DFT results

Crystal; Symmetry; Method; Calculated band gap [eV]
tetragonal CuCr₅; P4/mmm, tetragonal; DFT (LDA); 0.00